Relaxed structures from a DFT study of the aqueous cleavage of the Ge-O bond of Ge(OH)3-OSi(OH)3 (a cluster model of SiGe's oxide) by HF2⁻; 3 further explicit waters

They can include metastable forms and fragments. Learned potentials proposed many of the starting structures.

The reactants' complex (2 F, 1 Ge, 13 H, 10 O and 1 Si atoms, charge -1, singlet), relaxed in B3LYP-D4 in a continuum of water:
27
pbc="F F F"
O 2.179 -1.076 -1.913
Si 0.636 -0.793 -1.501
O -0.27 -1.892 -2.304
O 0.244 0.743 -1.913
O 0.46 -1 0.119
Ge -0.604 -0.686 1.48
O 0.314 -0.864 2.982
O -1.341 0.936 1.392
O -1.884 -1.907 1.348
F 0.947 1.755 2.565
F 2.604 2.081 1.019
O 3.939 0.203 -0.35
O -2.812 -1.532 -1.356
O -2.335 1.239 -1.142
H 2.874 -0.603 -1.377
H -1.232 -1.869 -2.062
H -0.682 1.033 -1.73
H 0.749 0.004 3.142
H -0.676 1.566 1.755
H -2.547 -1.837 2.055
H 1.813 1.92 1.76
H 3.451 0.893 0.162
H 4.625 0.688 -0.835
H -2.662 -1.773 -0.419
H -2.823 -0.55 -1.344
H -2.868 2.022 -1.347
H -2.101 1.3 -0.185
